Simulation summary

LAK gives La on Si's site in a stack of amorphous SiO2 between W(110) electrodes with 1.8 more O per nm² (9.5 Å from the electrode's outer plane at interface 1, in the amorphous SiO2, at a site bonded to 4 O, 8.8×10¹³ per cm²) (remark: one site in one model) a defect charge state q at the Fermi level of the electrode of -1 e.

LAK gives F replacing O in the Mo(110) / a-SiO2 / Mo(110) stack with 1.8 O atoms per nm² in excess (9.1 Å from the electrode's outer plane at interface 1, in the amorphous SiO2, at a site bonded to 2 Si, 8.9×10¹³ per cm²) (remark: one site in one model; another charge is nearly as low) a defect charge state q at the Fermi level of the electrode of 0.00 e, a ΔN_Bader of the electrode due to the defect (positive for electrons gained) of -0.03 and a QTAIM atomic charge of F of -0.88 e.